| compound | case | method | remark | wall energy [mJ/m²] |
|---|---|---|---|---|
| 180° domain wall on the (21-30) plane in wurtzite AgI | an IDB* with a kink every 2½ cells, whose step moves those kinks, at +3% biaxial strain across the polar axis | r2SCAN | not checked against measurements; the functionals may have ended in unlike forms of the wall | 29.1 |
| 180° domain wall on the (10-10) plane in wurtzite CdSe | the zigzag inversion boundary IDB*, at -3% biaxial strain across the polar axis | r2SCAN | not checked against measurements; the functionals may have ended in unlike forms of the wall | 117.1 |